{"compound": "reaction Al(C2H5)(Cp)* → Al(C2H5)* + (Cp)* on Al-terminated Ni2Al3(10-11)", "method": "harmonic transition-state theory on rev-vdW-DF2", "remark": "this method missed its lab check on barriers; an adsorbate's ring lies on the surface, and has nearly left its metal; the saddle has no imaginary mode on a rigid slab", "log10 of the forward rate constant in s⁻¹ at 200 °C": 12.4, "log10 of the forward rate constant in s⁻¹ at 300 °C": 12.4, "log10 of the forward rate constant in s⁻¹ at 400 °C": 12.5}
{"compound": "bare Ru(0001)", "system": "band of the Ru-O stretch of O bonded to C and Ru (2 modes per cell) at the reacting site after the step W(CO)6 → W(CO)5* + CO*, 1.0 nm² cell", "method": "r²SCAN+rVV10", "remark": "such values missed their lab check in r2SCAN+rVV10; the product may have lower forms", "intensity-weighted centroid of the harmonic frequencies [cm^-1]": 321}
{"compound": "adsorbate-free cubic-phase TaN(100) with structural distortion", "system": "surface Ta atom (bonded to 5 N, and to O of the adsorbate; 0.3 Å below the adsorbate-free surface's top heavy atom) beside reacted MoOCl4 (split into Cl4Mo (on N and Ta) and O (on Ta)), surface coverage 0.65 nm⁻²", "method": "r²SCAN ΔSCF on r²SCAN+rVV10 geometries", "remark": "its lab check passed, but had no case like this; the thin slab distorts; the surface is metastable, as it has a lower form; the slab is probably too thin, so it may be 0.4 eV off; other products may be lower", "tantalum 4f7/2 core-electron binding energy shift (ΔCEBE) from the same level in the substrate [eV]": 0.85, "initial-state term of ΔEB(Ta 4f7/2) relative to the substrate line [eV]": 0.52, "Ta 4f7/2 core-level shift from the substrate line (final-state part only) [eV]": 0.33}
{"compound": "the reaction Si2H6* → 2 SiH3* on Mo(321) precovered with 7.2 Cl per nm²", "system": "1.11 nm² cell", "method": "harmonic transition-state theory on r²SCAN+rVV10//rev-vdW-DF2", "remark": "the same calculation in rev-vdW-DF2 missed its lab check on clean surfaces' barriers; the layer rearranges into a higher form than its reference, and a lower one may exist; an adsorbed state may be short-lived; it may split as it lands; only an estimate, as no saddle converged", "log10 of the forward rate constant in s⁻¹ at 200 °C": 9.6, "log10 of the forward rate constant in s⁻¹ at 300 °C": 10.1, "log10 of the forward rate constant in s⁻¹ at 400 °C": 10.5}
{"compound": "amorphous Ga-Zn oxide (Ga:Zn = 1:5)", "system": "O atom (bonded to 4 Zn; 2.93 Å from the defect) at an O vacancy holding two H (charge 0; as two H on metals; the missing O was bonded to 4 Zn; nearest metals Zn at 1.6 Å, Zn at 2.1 Å, Zn at 2.1 Å, Zn at 2.7 Å and Zn at 3.5 Å)", "method": "r2SCAN", "remark": "not checked against measurements; a learned potential made the glass; includes a lasting rearrangement of the glass; with the core hole its sign may differ", "ΔEB(O 1s, initial state) with respect to the pristine-film O average [eV]": 0.01, "defect-induced initial-state shift in the O 1s binding energy of the same atom [eV]": 0.18}
{"compound": "diamond-cubic Ge", "space_group": "Fd-3m", "system": "C on Ge's site next to interstitial H, at the measured lattice, charge 0, spin 1/2, about C3v symmetry, nucleus: C with 1 H at 1.11 Å and 3 Ge at 2.05 to 2.06 Å, part of the defect, 3.28 Å from the atom with the most spin", "method": "HSE06", "¹³C hyperfine A-tensor eigenvalue closest to zero [MHz]": 76.6, "intermediate-magnitude principal value of the ¹³C hyperfine tensor [MHz]": 76.6, "largest-magnitude principal component of the carbon-13 HFC tensor [MHz]": 98.8, "core-polarization contribution to the ¹³C isotropic hyperfine coupling constant [MHz]": -7.06}
{"compound": "protolytic cleavage of a ligand from IrCl(CO)₃ by CH₃CH(CH₃)OH yielding Ir(CH₃CH(CH₃)O)(CO)₃ and HCl in the gas phase", "method": "PBE0-D3(BJ)//ωB97X-D3(BJ)", "remark": "the same calculation in ωB97M-V missed its lab check on transition metals' reaction enthalpies", "enthalpy of reaction at 298 K [kJ mol⁻¹]": 88.7}
{"compound": "(111)-oriented bixbyite Y₂O₃ fluorinated to 3.1 bridging F per nm² and then covered with 0.5 adsorbed HF per nm²", "system": "1.94 nm² surface cell", "method": "r²SCAN+rVV10", "vacuum level offset between the modified and unmodified surfaces (modified minus unmodified), referenced to the bulk-like region of the slab [eV]": -0.31}
{"compound": "amorphous In-Zn-O with In:Zn = 1:2", "system": "O atom (bonded to 2 In and 1 Zn; to 3 In and 1 Zn without the defect; 3.00 Å from the defect) at an O vacancy holding one H (charge +1; as H on metal; the missing O was bonded to 1 In and 3 Zn; nearest metals Zn at 1.9 Å, Zn at 1.9 Å, In at 2.4 Å, Zn at 2.8 Å and In at 3.0 Å)", "method": "r2SCAN", "remark": "not checked against measurements; a learned potential made the glass; includes a lasting rearrangement of the glass; without the cell's charged background, about 0.2 eV higher per unit of positive charge; with the core hole its sign may differ", "ΔEB(O 1s, initial state) with respect to the pristine-film O average [eV]": -0.09, "defect-induced initial-state shift in the O 1s binding energy of the same atom [eV]": -0.02}
{"compound": "WZ AlN(0001) between (0001)-oriented ruthenium plates with no voltage across them", "system": "8 cation planes thick, hcp Ru strained to fit the film, abrupt single-domain model, with 1 N added for each outermost cation at its top interface, polarized away from the top interface", "method": "LDA on r²SCAN+rVV10 geometries", "remark": "not checked against measurements; includes any change in the interface's reconstruction", "energy change on adding nitrogen to the stoichiometric interface from N₂ at 0 K, no correction applied [eV per N added]": 0.25}
{"compound": "m-hafnium(IV) oxide", "system": "Ta(Hf)-Mg(Hf), ground-state configuration in each charge state", "method": "r2SCAN", "remark": "the pair may not be bound; the supercell may bias an open shell's anisotropy; not checked against measurements", "lowest principal value of the defect elastic dipole, q = -3, Fermi energy at the valence-band maximum (expansion positive) [eV]": -2.8, "intermediate principal value of the elastic dipole tensor (positive = expansive) for charge state -3, Fermi level at the VBM [eV]": 2.2, "most positive principal value of the elastic dipole tensor for charge state -3, Fermi level pinned at the VBM (positive for an expansive defect) [eV]": 13.2}
{"compound": "MgO", "space_group": "Fm-3m", "system": "B on Mg's site next to Li on Mg's site, charge 0, Cs symmetry, local vibrational mode: the 3rd highest of 4, mostly of atoms other than the defect's B and Li", "method": "r2SCAN", "fraction of the mode's kinetic energy on one O atom 1.43 Å from the defect B atom": 0.35, "fractional contribution to the mode's kinetic energy from the larger contributor of 2 oxygen atoms 1.40 Å from the defect's boron": 0.29, "fractional contribution to the mode's kinetic energy from the smaller contributor of 2 oxygen atoms 1.40 Å from the defect's boron": 0.29, "fraction of the mode's kinetic energy localized on the defect's B atom": 0.04}
{"compound": "H-covered Ge(111)", "system": "neutral In atom on Ge's site, 1.25 nm² cell", "method": "HSE06-D3(BJ)//r²SCAN+rVV10", "remark": "r2SCAN+rVV10 missed its lab check", "surface segregation energy relative to the eighth atomic layer (negative when favoured) [eV]": 0.13, "segregation energy from layer 8 to layer 2, negative if favorable [eV]": 0.02, "layer-8-to-layer-3 segregation energy, negative if favored [eV]": -0.06, "segregation energy E(L4) − E(L8) [eV]": 0.01, "8th-to-top-layer segregation energy including loss of the site's H as ½ H₂(g), negative if favoured [eV]": -0.08}
{"compound": "anatase titanium(IV) oxide", "space_group": "I4₁/amd", "system": "Cr(Ti) center, charge -1, spin 3/2, about D2d symmetry, nucleus: O with 2 Ti at 1.87 to 1.95 Å and 1 Cr at 1.97 Å, 1.97 Å from the atom with the most spin, mean of 4 alike", "method": "HSE06", "Fermi contact hyperfine coupling a_iso of ¹⁷O [MHz]": 1.97, "anisotropic ¹⁷O hyperfine coupling constant b (A∥ = a + 2b) [MHz]": 0.92, "¹⁷O quadrupolar coupling constant CQ [MHz]": -1.69, "electric field gradient asymmetry parameter": 0.42, "∫(ρ↑ − ρ↓) dV over the atom's Voronoi cell [electrons]": 0.020, "PAW-sphere s spin population of the atom [electrons]": -0.001}
{"compound": "gaseous RhCp(CO)(py)", "system": "name: carbonyl(cyclopentadienyl)(pyridine)rhodium", "method": "G0W0@ωB97X-D3(BJ)//ωB97X-D3(BJ)", "remark": "not checked against measurements", "EB of occupied level 19 (numbered from the HOMO, degenerate levels grouped) [eV]": 17.1, "EB of occupied level 20 (numbered from the HOMO, degenerate levels grouped) [eV]": 17.5, "EB of occupied level 21 (numbered from the HOMO, degenerate levels grouped) [eV]": 17.5, "EB of occupied level 22 (numbered from the HOMO, degenerate levels grouped) [eV]": 17.6, "EB of occupied level 23 (numbered from the HOMO, degenerate levels grouped) [eV]": 18.4, "EB of occupied level 24 (numbered from the HOMO, degenerate levels grouped) [eV]": 21.1}
{"compound": "Cu-site W at the symmetric tilt grain boundary with (112) boundary plane and [11̄0] tilt axis in θ-CuAl₂", "system": "most open Cu substitutional site, solute coverage 1/0.83 nm⁻²", "method": "r2SCAN", "remark": "not checked against measurements", "E_seg vs. substitutional solute in bulk CuAl₂ (E_seg < 0: segregation favored) [eV]": -0.95}
{"compound": "hydroxylated α-quartz SiO₂(101̄0) with 7.6 vicinal silanols nm⁻²", "system": "etch step (*O)2SiF2 + HCl(g) → (*O)SiClF2 + *OH (HCl breaking the Si-O back bond; once the site has reacted with 1 HF), 1.31 nm² surface cell", "method": "r²SCAN+rVV10", "Si-Cl distance at the transition state (a bond that the reaction forms) [Å]": 2.44, "O-H distance at the transition state (a bond that the reaction forms) [Å]": 1.03, "chlorine–hydrogen separation in the transition state for the bond that breaks [Å]": 1.85, "silicon–oxygen separation in the transition state for the bond that breaks [Å]": 1.76}
{"compound": "bare C54-TiSi2(001)", "system": "N atom (in C6H18N3Ti; bonded to 2 C and Ti) of reacted TiCp(NMe2)3 (split into C6H18N3Ti (on Si and Ti) and C5H5 (on Ti)), coverage 0.64 per nm²", "method": "RPBE ΔSCF on r²SCAN+rVV10 geometries", "remark": "its lab check passed, but had no case like this; the thin slab distorts; the surface is metastable, as it has a lower form; other products may be lower; a charge-transfer final state, so the main line may lie higher", "N 1s core-level binding energy relative to EF (calibrated against one experimental peak) [eV]": 397.86}
{"compound": "gallium mononitride (GaN)", "system": "La(Ga) center, charge state +1, 1 unpaired electron", "method": "PBEsol", "remark": "rough, as its electronic state depends on the k-points; sensitive to a small gap between the defect's levels", "La self-force constant along the softest principal axis [eV/Å²]": 14.6, "on-site IFC of La (intermediate axis) [eV/Å²]": 14.7, "maximum principal value of the onsite force-constant tensor Φii of the lanthanum atom [eV/Å²]": 18.4}
{"compound": "4H-carborundum", "space_group": "P6₃mc", "system": "vanadium at the silicon position complexed with carbon on the silicon site, 4H, q = 0, S = 1/2, Si(k)–Si(k) sites, approx. C1 symmetry", "method": "HSE06", "total net spin on carbon atoms [electrons]": -0.07, "total net spin on silicon atoms [electrons]": 0.05, "total net spin on vanadium atoms [electrons]": 1.02}
{"compound": "PtSSe/HfS₂ heterobilayer (PtSSe on top, S-Pt-Se from the bottom) with the top layer slid 7/12 of the long cell diagonal from AbC CbA stacking", "system": "sites lettered from the bottom, anions upper-case, strained to a shared lattice, AbC AcB at 1/3", "method": "r²SCAN+rVV10", "remark": "not checked against measurements", "relative energy ΔE (reference: AbC AcB stacking) [meV per unit cell]": 16.42, "distance from the top atomic plane of the lower layer to the bottom atomic plane of the upper layer [Å]": 3.088, "dipole potential step (upper vacuum relative to lower vacuum) [mV]": 598.1}
{"compound": "isolated In adatom at a close-packed step edge of Ir(100)", "method": "transition-state theory on PBEsol with r²SCAN+rVV10's prefactor", "remark": "the same calculation in r2SCAN+rVV10 missed its lab check on barriers", "k_terrace per path for hopping (T = 25 °C) [s⁻¹]": 190, "k_terrace per path for hopping (T = 100 °C) [s⁻¹]": 23000, "k_terrace per path for hopping (T = 250 °C) [s⁻¹]": 5.2e+06, "k_terrace per path for hopping (T = 400 °C) [s⁻¹]": 1.1e+08}
{"compound": "diamond cubic Si", "space_group": "Fd-3m", "system": "Al on Si's site next to interstitial O, net spin 0 μB at charge +1 and 1 μB at charge 0", "method": "HISS", "remark": "one charge is never the lowest (negative U); one vibration describes it poorly; such values missed their lab check", "effective vibrational quantum ħΩ at charge +1 along the generalized coordinate Q between charge states +1 and 0 [meV]": 39, "effective vibrational quantum ħΩ at charge 0 along the generalized coordinate Q between charge states +1 and 0 [meV]": 24}
{"compound": "the fourth transition state in the aqueous cleavage of the Mo-O bond of MoO2(OH)-OMoO2OH (a cluster model of MoO3) by H2O2 (keeping its O-O bond)", "system": "3 further explicit waters, etchant at 1 mol/L, a path on which the metal first binds the new group; at this point: Mo-O breaks", "method": "ωB97M-V/SMD//B3LYP-D4", "IAO net charge q(Mo) of the central atom [e]": 1.92, "charge of the departing O atom in the intrinsic atomic orbital basis [e]": -0.78}
{"compound": "aluminium nitride (AlN)", "system": "Y(Al)-Li(Al), charge -1, spin 1/2, about Cs symmetry, nucleus: N with 2 Al at 1.84 Å, 1 Y at 2.16 Å and 1 Li at 2.18 Å, with the most spin", "method": "r²SCAN on HSE06 geometries", "remark": "in a test radical the isotropic part was over 25% off the all-electron value", "¹⁴N Fermi contact hyperfine constant [MHz]": 42.9, "nitrogen-14 anisotropic hyperfine parameter (A∥ − a)/2 [MHz]": 30.6}
{"compound": "gaseous Ni(O2CH)2", "system": "name: bis(formato)nickel", "method": "G0W0@ωB97X-D3(BJ)//ωB97X-D3(BJ)", "remark": "not checked against measurements; a ground state's spin is unsure", "EB of occupied level 1 (numbered from the HOMO, degenerate levels grouped) [eV]": 11.1, "EB of occupied level 2 (numbered from the HOMO, degenerate levels grouped) [eV]": 11.5, "EB of occupied level 3 (numbered from the HOMO, degenerate levels grouped) [eV]": 11.5, "EB of occupied level 4 (numbered from the HOMO, degenerate levels grouped) [eV]": 11.8, "EB of occupied level 5 (numbered from the HOMO, degenerate levels grouped) [eV]": 11.8, "EB of occupied level 6 (numbered from the HOMO, degenerate levels grouped) [eV]": 12.1}
{"compound": "hydroxylated (0001) surface of α-Al₂O₃ with a bridging OH density of 15.3 nm⁻²", "system": "O atom (in C3NiO3; bonded to C; one of 3 alike) of the adsorbed product of the step Ni(CO)4 → Ni(CO)3* + CO, surface coverage 0.73 nm⁻²", "method": "r²SCAN ΔSCF on r²SCAN+rVV10 geometries", "remark": "its lab check passed, but had no case like this; the product may have lower forms", "initial-state term of ΔEB(O 1s) relative to the substrate line [eV]": 3.73}
{"compound": "monolayer PbSnSeTe adopting the SnS structure, with Sn and Se located above Pb and Te", "system": "relaxed from a polar initial structure", "method": "LDA", "remark": "not checked against measurements", "metal-ion effective charge averaged over its polar off-centering [e]": 5.1}
{"compound": "a Si dangling bond (backed by three Si) near the interface of HfO2 on Si(001)", "system": "0.7 Å into the Si from interface 2, the lower (001) face of Si against HfO2, total charge 0, reaction: Si-H + H2O → Si-OH + H2", "method": "HISS", "remark": "one path at one site in one model; an end point may not be fully relaxed; more than one step, with one saddle converged; not checked against measurements", "activation energy of the forward reaction [eV]": 0.85}
{"compound": "interstitial Sc in amorphous La₂O₃", "system": "q = +3, mean over supercells", "method": "r2SCAN", "remark": "not checked against measurements; a learned potential made the glass; a saddle is unconfirmed; a lower path may be missing; the glass settles at the lowest site, which raises the barrier", "ΔE‡ for 10 Å migration from the lowest-energy site [eV]": 8.69}
{"compound": "wurtzite AlN with Ca on 16.7% of the cation sites and Ge on 16.7% of the cation sites", "system": "stress-free, one quasi-random Al32Ca8Ge8N48 cell, lowest unconstrained path found for polarization reversal in 48 formula units", "method": "r2SCAN", "remark": "not checked against measurements", "polarization switching barrier [meV per formula unit]": 57.3}
{"compound": "reaction Ni(Me-amd)2(g) → Ni(s) + 1/2 C2H4(g) + 4 HCN(g) + 3 CH4(g)", "system": "Me-amd: N,N'-dimethylacetamidinate", "method": "ωB97M-V with measured sublimation enthalpies", "remark": "this method missed its lab check", "reaction enthalpy at 298 K [eV]": 2.04}